According to HSE06@PBE, the (010) surface of Ba6SiGeI4 in Fdd2 (3.6 Å film) has a calculated lowest direct bandgap of 0.971 eV.